Simulation summary

1. a Si vacancy with added 4 H near the interface of nitrided SiO2 on 4H-SiC(11-20), 2.2 Å into the 4H-SiC from interface 1: r2SCAN (remark: one site in one model; one charge is only metastable; the same calculation in HSE06 missed its lab check) position of the +2/+1 charge transition level relative to the valence-band maximum of 4H-SiC -0.62 eV, position of the +2/0 charge transition level relative to the valence-band maximum of 4H-SiC -0.73 eV, position of the +1/0 charge transition level relative to the valence-band maximum of 4H-SiC -0.84 eV